Simulation summary

Sc6SiSe5 (C2/m) / RPBE / N adsorption energy (RPBE) -0.70 eV
orthorhombic PrIr₂B₂(111) (Fddd) / RPBE / N adsorption energy (RPBE) -1.04 eV
Sr3In (Pnma), (010) surface / RPBE / N adsorption energy (RPBE) -0.85 eV
cubic NdIr₂ (Fd3̄m), slab: large / RPBE (remark: −1.00 eV on another face) / N adsorption energy (RPBE) -0.60 eV